First-principles data

formula, space group, system, method, result
Ta2VN3, "P-6m2, #187", "neutral Vac_V, supercell of 24 atoms", r2SCAN, density of states within about 0.4 eV of the Fermi level 0.312 states/eV per atom; spin polarisation near the Fermi level 42.82 %; net spin moment of the cell 1.609 μB; largest spin moment on one atom 0.634 μB
HfTaS2Se2, "P3m1, #156", -, mBEEF, density of states within about 0.4 eV of the Fermi level 0.336 states/eV per atom